Simulation summary

Rb3As2 (C2/c, monoclinic), neutral interstitial Li (Li_{i}), 30-atom host supercell, As-rich regime by r2SCAN meta-GGA => formation energy -0.20 eV
MgIn12Sn3 (P4/mmm, tetragonal), neutral Mg-on-In antisite defect (MgIn) (site 4 of 5), 32 atoms/cell by SG4 => density of states N(E) averaged over approximately EF ± 0.4 eV 0.452 states/eV per atom
K2HgSnSe4 (I-42m, tetragonal), Au on the Hg site (AuHg), 1/4 substitution by PET-OMat-S (machine-learned potential) => substitutional energy 1.01 eV
AlPSe3 (R3, rhombohedral), free-standing 2D crystal, 2-layer stack by r2SCAN+D3(BJ) => mh* (harmonic average over directions) 0.377 m0
CdZn2STe2 (I-4m2, tetragonal), neutral Zn self-interstitial (Zn_{i}), 30 atoms/cell by evGW@r2SCAN => calculated largest energy gap near the Fermi level 2.053 eV, calculated energy gap between occupied and unoccupied states 2.053 eV
ordered CaPt2Ga1.5Al0.5 (P-4m2, tetragonal), neutral Pt monovacancy (VPt) (site 2 of 3), 30 atoms/cell by r2SCAN meta-GGA => density of states N(E) averaged over approximately EF ± 0.4 eV 0.431 states/eV per atom
RhAl8 (I4/mmm, tetragonal) by HSEsol => calculated VBM–CBM gap 0.00 eV
BaPd2GeAs (I4/mmm), (100) surface, 8.8 Å film by v2-sregTM => work function φ 3.65 eV
ZrCd (P4/nmm), (001) surface, 8.9 Å film by HISS (remark: doubtful: it includes the strain energy of another functional's geometry) => specific surface energy 2.52 J m-2
CsRb3Zn2Sn2 (Pm) by r2SCANh => calculated largest energy gap near the Fermi level 1.107 eV, calculated energy gap between occupied and unoccupied states 1.107 eV
Ta2NbMoB4 (Amm2, orthorhombic), neutral B monovacancy (VB) (site 2 of 3), 24-atom host supercell, chemical potentials taken from the elemental phases by GGA-PBEsol => formation energy 2.04 eV
BeGeAs2 (I-42d), (110) surface, 7.6 Å film by HSE06 hybrid DFT => calculated VBM–CBM gap 0.95 eV